Computed values

| compound | system | functional | lattice constant a [Å] | lattice constant b [Å] | average nearest-neighbour interatomic distance [Å] | height difference Δz between the highest and lowest atoms [Å] |
|---|---|---|---|---|---|---|
| CuO | (101) film, about 10 Å thick | GGA-PBE | 2.946 | 5.941 | 1.900 | 8.762 |